O6SiSnZn2 (#146)
functional: DFT-HSE06
formation energy: -1.85 eV per atom

AsBrCa3Cl2 (#123)
functional: BLYP
volume: 29.8 Å³ per atom